DFT results

RPBE predicts that In migration along the hcp Ru (11-22)[1-100] symmetric tilt GB (remark: the same calculation in r2SCAN missed its lab check) has a substitutional In energy relative to the most stable In site there of 0.00 eV and an energy of the In–vacancy complex on Ru sites above the most stable In configuration there of 1.61 eV.
r2SCAN meta-GGA predicts that In diffusion along the Cu(111)/Ru(0001) coincidence interface (commensurate 13:12 supercell, rotated 16.1°, with Ru strained -2.7%/-2.7%) (remark: this method missed its lab check; an idealized interface) has a substitutional In energy relative to the most stable In site there of 0.00 eV and an energy of the In–vacancy complex on Cu sites above the most stable In configuration there of 0.54 eV.